Calculated properties

1. SrCaB5O9Cl·H2O [P1]: r2SCAN meta-GGA effective electron mass at 11° to the [1−10] direction 0.49 m₀, effective electron mass at 10° to the [111] direction 0.56 m₀, electron effective mass at 15° from c* 0.65 m₀
2. Fr3AuCl2 [Immm]: r2SCAN+rVV10 shifted to the HSE06 gap E_onset (direct absorption, α = 1/μm) 3.58 eV, computed absorption onset relative to the band gap 0.17 eV, E_onset (direct absorption, α = 10/μm) 3.75 eV, α_dir(589 nm) 0.00 per μm, η_max of an ideal 0.5 μm thick solar cell (direct transitions only) 0.9 %
3. RbAsF6 [R-3]: r2SCAN shifted to the HSE06 gap E_onset (direct absorption, α = 1/μm) 8.76 eV, computed absorption onset relative to the band gap 0.51 eV, E_onset (direct absorption, α = 10/μm) 9.09 eV, α_dir(589 nm) 0.00 per μm, η_max of an ideal 0.5 μm thick solar cell (direct transitions only) 0.0 %
4. C12H36AgBiI12N4 [P-1]: r2SCAN+rVV10 pressure derivative of the band gap -153 meV/GPa, computed slope of Eg versus the natural logarithm of volume 2.09 eV, computed derivative of the smallest direct gap with respect to ln V 2.09 eV, incompressibility K 13.6 GPa
5. CoPd2Au [R-3m]: r2SCAN+SOC MCA constant 1.87 MJ/m³, anisotropy energy E_ani 0.69 meV per magnetic atom, magnetic anisotropy field HK 9.2 T, κ (magnetic hardness) 2.99, upper bound on (BH)_max 52 kJ/m³, spin magnetization 0.51 T
6. La2Au17 [R-3m]: r2SCAN meta-GGA D(EF) 0.40 per eV per atom
7. Pu2P3N7 [P21212]: r2SCAN meta-GGA N 2p orbital occupancy per atom 4.1, occupied N 2p band center relative to the valence band maximum -5.05 eV
8. Sc4As2SeS [P2/m]: r2SCAN meta-GGA stiffness coefficient c11 166 GPa, stiffness coefficient c12 45.6 GPa, stiffness coefficient c13 58.7 GPa, stiffness coefficient c22 171 GPa, stiffness coefficient c23 59.9 GPa, stiffness coefficient c33 158 GPa
9. C20H20Cu5N6O14 [P-1]: r2SCAN+rVV10 stiffness coefficient c24 -2.5 GPa, stiffness coefficient c25 -2.1 GPa, stiffness coefficient c26 7.9 GPa, stiffness coefficient c34 1.0 GPa, stiffness coefficient c35 0.3 GPa, stiffness coefficient c36 0.1 GPa
10. VSbO4 [I41md]: r2SCAN+SOC V orbital moment for magnetization along the c axis -0.026 μB, orbital moment μL of V for spins parallel to the a axis -0.030 μB
11. CoV2S4 [C2/m]: r2SCAN meta-GGA stiffness coefficient c11 140 GPa, stiffness coefficient c12 30.2 GPa, stiffness coefficient c13 43.3 GPa, stiffness coefficient c22 169 GPa, stiffness coefficient c23 58.2 GPa, stiffness coefficient c33 159 GPa
12. Tl2NpO2Cl4 [C2/m]: r2SCAN+U magnetic polarization J 0.050 T
13. Na6CdGe2 [C2/m]: r2SCAN meta-GGA Cd 4d orbital occupancy per atom 9.9, band center ε_4d − EF of occupied Cd states -9.33 eV, Ge 4s orbital occupancy per atom 1.7, band center ε_4s − EF of occupied Ge states -7.74 eV, Ge 4p orbital occupancy per atom 4.0, band center ε_4p − EF of occupied Ge states -1.42 eV
14. K3Mg2F7 [I4/mmm]: r2SCAN meta-GGA dNN(Mg–F) 1.99 Å, dNN(K–F) 2.62 Å
15. Rh3PdSn2 [Cmmm]: r2SCAN meta-GGA 450 nm reflectance 55 %, 550 nm reflectance 55 %, 633 nm reflectance 58 %, 650 nm reflectance 58 %
16. Zr4CS5 [C2/m]: r2SCAN meta-GGA interband part of Im ε(ω) at a photon energy of 3 eV 7.9, interband part of Im ε(ω) at a photon energy of 5 eV 7.0
17. Ti2VPt9 [P4/mmm]: r2SCAN meta-GGA net magnetization 0.1 μB/atom
18. Cs2SiP2 [Ibam]: r2SCAN+rVV10 m*_DOS (electrons) 2.2 m₀, 300 K effective density of conduction-band states NC 8.3e+19 per cm³, gap to the next-higher conduction band 0.01 eV, hole effective mass 0.87 m₀, density of states effective mass of holes 1.0 m₀, Nv at room temperature 2.5e+19 per cm³
19. Ra2CuPoO6 [I4/mmm]: r2SCAN+U ΔEf -1.8 eV per atom
20. FePt2Cu [P4/mmm]: r2SCAN meta-GGA ΔEf -0.3 eV per atom
21. MgMn2Au8 [C2/m]: r2SCAN meta-GGA Vzz at the Mg nucleus -0.23 ×10²¹ V/m², EFG asymmetry parameter η at the Mg site 0.77, absolute value of the nuclear quadrupole coupling constant of magnesium 1.10 MHz, highest nuclear quadrupole resonance frequency of magnesium 0.303 MHz, Vzz at the Mn nucleus -0.71 ×10²¹ V/m², EFG asymmetry parameter η at the Mn site 0.87
22. Sr2MnTiO5 [Ima2]: r2SCAN+U mean atoms-in-molecules (AIM) basin volume for Sr 16.1 Å³, mean atoms-in-molecules (AIM) basin volume for Mn 13.7 Å³, mean atoms-in-molecules (AIM) basin volume for Ti 6.8 Å³, mean atoms-in-molecules (AIM) basin volume for O 14.1 Å³
23. BaMg2PtAg [I4mm]: r2SCAN meta-GGA Ba 5p orbital occupancy per atom 6.0, band center ε_5p − EF of occupied Ba states -13.79 eV, Pt 5d orbital occupancy per atom 9.5, band center ε_5d − EF of occupied Pt states -2.99 eV, Ag 4d orbital occupancy per atom 9.9, band center ε_4d − EF of occupied Ag states -5.26 eV
24. La2Pt9Al16 [Immm]: r2SCAN meta-GGA ΔEf -1.1 eV per atom